Simulation summary

AlIn2LuO6 (space group R3, No. 146); SevenNet-l3i5 (machine-learned potential); lowest zone-center optical phonon frequency (negative if imaginary) 127.4 cm⁻¹
ZnSnO2 (space group P4/nmm); rev-vdW-DF2; lowest zone-center optical phonon frequency (negative if imaginary) -131.8 cm⁻¹
AsIn3Sb2 (space group Imm2, No. 44); PBE; lowest zone-center optical phonon frequency (negative if imaginary) 41.87 cm⁻¹
AlCu2InO4 (space group P-3m1, No. 164); PBE; lowest zone-center optical phonon frequency (negative if imaginary) 50.64 cm⁻¹
Al4TeSe2S (space group P3m1); PBE+D3(BJ); lowest zone-center optical phonon frequency (negative if imaginary) 23.04 cm⁻¹
Ca2FeO6Ta (space group I4/m, No. 87); PET-OMat-S (machine-learned potential) (remark: not the ground state); lowest zone-center optical phonon frequency (negative if imaginary) -124.2 cm⁻¹
AlN6Sc5 (space group P31m, No. 157); PET-MAD-S 1.6 (machine-learned potential); lowest zone-center optical phonon frequency (negative if imaginary) 203.0 cm⁻¹
2H-copper gallium oxide (space group P6_3/mmc, No. 194); PBE; lowest zone-center optical phonon frequency (negative if imaginary) 50.74 cm⁻¹; average high-frequency dielectric constant 5.797; long-wavelength index of refraction (isotropic average) 2.408
L12 PdNi3 (space group Pm-3m); PET-OMat-S (machine-learned potential); lowest zone-center optical phonon frequency (negative if imaginary) 164.1 cm⁻¹
hexagonal diamond Si (space group P63/mmc), +1.6% uniaxial strain along [0001]; modified Tersoff (force field); lowest zone-center optical phonon frequency (negative if imaginary) 203.1 cm⁻¹
HfZr3O8 (space group I-42m), at 6 GPa; r²SCAN; lowest zone-center optical phonon frequency (negative if imaginary) 98.53 cm⁻¹
Si2GeSn (space group Pmm2), +2% biaxial strain in the (001) plane; GFN1-xTB (tight binding); lowest zone-center optical phonon frequency (negative if imaginary) 62.14 cm⁻¹
GaAlS3 (space group R-3); LDA; lowest zone-center optical phonon frequency (negative if imaginary) 86.67 cm⁻¹
Al3GaN4 (space group P-43m, No. 215); revPBE; lowest zone-center optical phonon frequency (negative if imaginary) 238.3 cm⁻¹
Hf2TiNb2N5 (space group I4mm); PET-OMAD-S (machine-learned potential); lowest zone-center optical phonon frequency (negative if imaginary) 77.55 cm⁻¹
Ag3Cu2In2Ni (space group Amm2, No. 38); PET-OMat-S (machine-learned potential); lowest zone-center optical phonon frequency (negative if imaginary) 51.70 cm⁻¹
GeO4Si (space group Cmmm, No. 65), on the lattice of SnSiO4; r²SCAN; lowest zone-center optical phonon frequency (negative if imaginary) 167.1 cm⁻¹
theta-TaN (space group P-6m2); r²SCAN; lowest zone-center optical phonon frequency (negative if imaginary) 530.1 cm⁻¹
titanium orthosilicate (space group I4_1md, No. 109); PBE (remark: doubtful); lowest zone-center optical phonon frequency (negative if imaginary) -100.8 cm⁻¹
HgMg4O5 (space group Immm, No. 71); SevenNet-l3i5+D3(BJ) (machine-learned potential); lowest zone-center optical phonon frequency (negative if imaginary) -79.66 cm⁻¹
copper indium telluride (space group R-3m, No. 166); PBEsol; lowest zone-center optical phonon frequency (negative if imaginary) 55.38 cm⁻¹
MoN2Nb (space group P3m1, No. 156); SevenNet-l3i5 (machine-learned potential); lowest zone-center optical phonon frequency (negative if imaginary) 78.93 cm⁻¹
Ga4TeSe2S (space group P3m1); PBE+D3(BJ); lowest zone-center optical phonon frequency (negative if imaginary) 21.74 cm⁻¹
Ag4AlGaLa2 (space group R-3m, No. 166); PET-MAD-S 1.6 (machine-learned potential); lowest zone-center optical phonon frequency (negative if imaginary) 31.34 cm⁻¹